Simulation summary

We ran r²SCAN on paramontroseite vanadium dioxide and found that its largest atomic moment is 0.85 μB, its magnetisation is 0.37 T, its size of the spin polarisation at Fermi level is 100 % and its lead of parallel spins over the best other order is 14 meV per magnetic atom.

We ran r²SCAN on FeNbO4 [I41md] and found that its largest atomic moment is 3.87 μB, its magnetisation is 0.00 T and its lead of parallel spins over the best other order is -122 meV per magnetic atom.

When V2SiO4 [C2/m] is calculated with r²SCAN+U, the largest atomic moment is 2.09 μB, the magnetisation is 0.00 T and the lead of parallel spins over the best other order is -240.6 meV per magnetic atom.

When MoMnB2 [Pmmn] is calculated with r²SCAN, the largest atomic moment is 2.33 μB, the magnetisation is 0.71 T, the size of the spin polarisation at Fermi level is 3 % and the lead of parallel spins over the best other order is 6 meV per magnetic atom.

When Zr2Gd2N3 [C2/m] is calculated with r²SCAN, the largest atomic moment is 6.96 μB, the magnetisation is 0.00 T, the size of the spin polarisation at Fermi level is 0.00 % and the lead of parallel spins over the best other order is -32 meV per magnetic atom.

When CaFeSi2O6 [C2/c] is calculated with r²SCAN+U, the largest atomic moment is 3.48 μB, the magnetisation is 0.00 T and the lead of parallel spins over the best other order is -2 meV per magnetic atom.

We ran r²SCAN on Hg3Hf5 [I4/mcm] (remark: the magnetic order is undecided) and found that its largest atomic moment is 0.28 μB, its magnetisation is 0.14 T, its size of the spin polarisation at Fermi level is 18 % and its lead of parallel spins over the best other order is 0.0 meV per magnetic atom.

When olivine-type Mn2SiS4 is calculated with r²SCAN+rVV10, the largest atomic moment is 4.32 μB, the magnetisation is 0.00 T and the lead of parallel spins over the best other order is -73 meV per magnetic atom.

When Pt4Fe5 [I4/mmm] is calculated with r²SCAN, the largest atomic moment is 3.20 μB, the magnetisation is 1.59 T, the size of the spin polarisation at Fermi level is 55 % and the lead of parallel spins over the best other order is 96 meV per magnetic atom.

When cubic Laves phase Ru2La is calculated with r²SCAN (remark: the magnetic order is undecided), the largest atomic moment is 0.58 μB, the magnetisation is 0.00 T, the size of the spin polarisation at Fermi level is 0.00 % and the lead of parallel spins over the best other order is -1 meV per magnetic atom.

When DyScSb [P4/nmm] is calculated with r²SCAN+rVV10 (remark: 4f moments left out; the magnetic order is undecided), the largest atomic moment is 0.28 μB, the magnetisation is 0.05 T, the size of the spin polarisation at Fermi level is 25 % and the lead of parallel spins over the best other order is 1 meV per magnetic atom.

When Ga3Sr5 [I4/mcm] is calculated with r²SCAN, the largest atomic moment is 0.21 μB, the magnetisation is 0.02 T, the size of the spin polarisation at Fermi level is 46 % and the lead of parallel spins over the best other order is 13 meV per magnetic atom.

When PdCu8Sr7O16 [C2/m] is calculated with r²SCAN+U (remark: the magnetic order is undecided), the largest atomic moment is 1.24 μB, the magnetisation is 0.06 T and the lead of parallel spins over the best other order is -127 meV per magnetic atom.

When WSi2O6 [C2/c] is calculated with r²SCAN+U (remark: the magnetic order is undecided), the largest atomic moment is 0.91 μB, the magnetisation is 0.21 T and the lead of parallel spins over the best other order is 0.0 meV per magnetic atom.

When ReSn11O24 [Pmmm] is calculated with r²SCAN, the largest atomic moment is 1.49 μB, the magnetisation is 0.00 T and the lead of parallel spins over the best other order is -7 meV per magnetic atom.

We ran r²SCAN on Ni3Fe7 [C2/m] and found that its largest atomic moment is 2.99 μB, its magnetisation is 2.23 T, its size of the spin polarisation at Fermi level is 60 % and its lead of parallel spins over the best other order is 77 meV per magnetic atom. Experimentally, Fe0.7Ni0.3 (alloy) has a saturation moment per atom of 2.272 μB (2 K, mean moment, mainly bcc with minor fcc before annealing).

When Co2Tc5 [R-3m] is calculated with r²SCAN, the largest atomic moment is 2.00 μB, the magnetisation is 0.66 T, the size of the spin polarisation at Fermi level is 4 % and the lead of parallel spins over the best other order is 10 meV per magnetic atom.

We ran r²SCAN on Tl2Dy13 [C2/m] (remark: 4f moments left out; the magnetic order is undecided) and found that its largest atomic moment is 0.12 μB, its magnetisation is 0.00 T, its size of the spin polarisation at Fermi level is 11 % and its lead of parallel spins over the best other order is 1 meV per magnetic atom.

When Mn6GeSi [C2/m] is calculated with r²SCAN (remark: the magnetic order is undecided), the largest atomic moment is 3.45 μB, the magnetisation is 0.00 T and the size of the spin polarisation at Fermi level is 0.00 %.

We ran r²SCAN+rVV10 on gamma-TiAl [P4/mmm] (remark: the magnetic order is undecided) and found that its largest atomic moment is 0.31 μB, its magnetisation is 0.00 T, its size of the spin polarisation at Fermi level is 0.00 % and its lead of parallel spins over the best other order is -1 meV per magnetic atom.

We ran r²SCAN on Zn5Mn3 [Cmmm] (remark: the magnetic order is undecided) and found that its largest atomic moment is 3.75 μB, its magnetisation is 0.38 T, its size of the spin polarisation at Fermi level is 13 % and its lead of parallel spins over the best other order is -3 meV per magnetic atom.

When InFe7N2 [Fm-3m] is calculated with r²SCAN, the largest atomic moment is 3.21 μB, the magnetisation is 1.80 T, the size of the spin polarisation at Fermi level is 79 % and the lead of parallel spins over the best other order is 50 meV per magnetic atom.

We ran r²SCAN on AlNi4Fe3 [I4/mmm] and found that its largest atomic moment is 3.02 μB, its magnetisation is 1.41 T, its size of the spin polarisation at Fermi level is 36 % and its lead of parallel spins over the best other order is 37 meV per magnetic atom.

When Fe9Ca4O17 [P1] is calculated with r²SCAN+U (remark: the magnetic order is undecided), the largest atomic moment is 3.98 μB, the magnetisation is 0.00 T and the lead of parallel spins over the best other order is -96 meV per magnetic atom.

We ran r²SCAN on FeSb2O6 [P42/mnm] (remark: the magnetic order is undecided) and found that its largest atomic moment is 3.54 μB, its magnetisation is 0.47 T, its size of the spin polarisation at Fermi level is 85 % and its lead of parallel spins over the best other order is 3 meV per magnetic atom.

When CuV5O12 [C2] is calculated with r²SCAN (remark: the magnetic order is undecided), the largest atomic moment is 1.35 μB, the magnetisation is 0.10 T and the lead of parallel spins over the best other order is 2 meV per magnetic atom.

We ran r²SCAN on Al2CoMn [I4/mmm] (remark: the magnetic order is undecided) and found that its largest atomic moment is 3.12 μB, its magnetisation is 0.00 T, its size of the spin polarisation at Fermi level is 0.00 % and its lead of parallel spins over the best other order is -46 meV per magnetic atom.

We ran r²SCAN on Cu6NaO8 [Fm-3m] and found that its largest atomic moment is 0.32 μB, its magnetisation is 0.19 T, its size of the spin polarisation at Fermi level is 68 % and its lead of parallel spins over the best other order is 5 meV per magnetic atom.

When WSn8Al15O32 [P1] is calculated with r²SCAN (remark: the magnetic order is undecided), the largest atomic moment is 0.33 μB, the magnetisation is 0.01 T and the lead of parallel spins over the best other order is 0.0 meV per magnetic atom.

When Al4Fe3Mn [P4/mmm] is calculated with r²SCAN, the largest atomic moment is 2.98 μB, the magnetisation is 0.06 T, the size of the spin polarisation at Fermi level is 15 % and the lead of parallel spins over the best other order is -77 meV per magnetic atom.

When BiGa16Co47 [Fmm2] is calculated with r²SCAN, the largest atomic moment is 2.19 μB, the magnetisation is 1.20 T, the size of the spin polarisation at Fermi level is 44 % and the lead of parallel spins over the best other order is 32 meV per magnetic atom.

When V2NiS4 [P-3m1] is calculated with r²SCAN+rVV10, the largest atomic moment is 0.76 μB, the magnetisation is 0.00 T, the size of the spin polarisation at Fermi level is 0.00 % and the lead of parallel spins over the best other order is -11 meV per magnetic atom.